Calculated properties

LaSc2Ga4 in Immm | HSE06 (remark: doubtful: it includes the strain energy of another functional's geometry) | ΔH_f -0.7 eV atom⁻¹